Simulation summary

Mg₂BeSi₃N₆ (space group No. 33) by r2SCAN -> net magnetization 0.00 μ_B/atom
KBe₄P₃ (space group No. 123) by r2SCAN -> net magnetization 0.00 μ_B/atom
HgS2 (space group P-421m) by r2SCAN+rVV10 -> net magnetization 0.00 μ_B/atom
Li₂Cu₂O₃ (space group No. 63) by r2SCAN (remark: the magnetic order is undecided) -> net magnetization 0.19 μ_B/atom
Zn₃GaN₃ (space group No. 8) by r2SCAN -> net magnetization 0.00 μ_B/atom
BiCuVO₆ (space group No. 11) by r2SCAN+rVV10 -> net magnetization 0.00 μ_B/atom
Zn₂Sb₂S₅ (space group No. 36) by r2SCAN+rVV10 -> net magnetization 0.00 μ_B/atom
W₅Si₂ (space group No. 166) by r2SCAN -> net magnetization 0.00 μ_B/atom
Cs₄SiTe₄ (space group No. 215) by r2SCAN+rVV10 -> net magnetization 0.00 μ_B/atom
MgFeGa (space group No. 139) by r2SCAN -> net magnetization 0.89 μ_B/atom
Co₂NiB₂ (space group No. 65) by r2SCAN -> net magnetization 0.37 μ_B/atom
Li₃B₄O₆N (space group No. 9) by r2SCAN -> net magnetization 0.00 μ_B/atom
La₂MgSiO₆ (space group No. 148) by r2SCAN -> net magnetization 0.00 μ_B/atom
NaMgIrH6 (space group F-43m) by r2SCAN -> net magnetization 0.00 μ_B/atom
GaAlI4 (space group P21/c) by HSE06 -> net magnetization 0.00 μ_B/atom
hexagonal gadolinium oxide by r2SCAN -> net magnetization 0.00 μ_B/atom
BaSi2 (space group Pbcm) by LAK -> net magnetization 0.00 μ_B/atom
Ca₂TaTe₄ (space group No. 2) by r2SCAN -> net magnetization 0.00 μ_B/atom
Rh₅AuC₄ (space group No. 143) by r2SCAN (remark: the magnetic order is undecided) -> net magnetization 0.04 μ_B/atom
Mn₅Fe (space group No. 12) by r2SCAN -> net magnetization 0.00 μ_B/atom
HgGeSb2 (space group I-42d) by r2SCAN -> net magnetization 0.00 μ_B/atom
Mo₄C (space group No. 31) by r2SCAN -> net magnetization 0.00 μ_B/atom
LiYTe₂ (space group No. 10) by r2SCAN -> net magnetization 0.00 μ_B/atom
Ge₃As₂Se₃ (space group No. 1) by r2SCAN+rVV10 -> net magnetization 0.00 μ_B/atom